{"compound": "Ta2NbMoSe8 (tantalum niobium molybdenum selenide)", "space_group": "Imm2", "system": "+2.4% equibiaxial strain in (010)", "method": "PBE+D3(BJ)", "theoretical electronic band gap [eV]": 0.00}